Simulation summary

- thermal ALD of Mo on Mo(110) using Mo(N(CH3)2)4 and H2, doses: 10 Pa for 2 s then 100 Pa for 10 s, with 5 s purges: a mean-field microkinetic model on rev-vdW-DF2 (worse than guessing on published processes) (remark: this model missed its lab check; the model has no sink for the precursor's carbon, so any that stays limits growth; saturation is unsure, as dense layers rebuild the surface; no growth of Mo, with solid C favoured; that may be false, as this functional puts deposition too far uphill) net growth per cycle (GPC) of Mo at 100 °C 0.00 atoms/nm², net growth per cycle (GPC) of Mo at 200 °C 0.00 atoms/nm², net growth per cycle (GPC) of Mo at 300 °C 0.00 atoms/nm²
- thermal atomic layer deposition of MoSi2 from Mo(CO)6, followed by Si2Cl6 and then H2, on the Si-terminated (112) surface of tetragonal MoSi2, doses: 10 Pa for 2 s then 100 Pa for 10 s then 100 Pa for 10 s, with 5 s purges: a mean-field microkinetic model on r²SCAN+rVV10//rev-vdW-DF2 (worse than guessing on published processes) (remark: this model missed its lab check; the model has no sink for the precursor's carbon, so any that stays limits growth; no growth of MoSi2; that may be false, as this functional puts deposition too far uphill; not yet steady) net growth per cycle (GPC) of Mo at 300 °C 0.00 atoms/nm², net growth per cycle (GPC) of Si at 300 °C 0.0093 atoms/nm², net growth per cycle (GPC) of Mo at 400 °C 0.0083 atoms/nm², net growth per cycle (GPC) of Si at 400 °C 0.017 atoms/nm²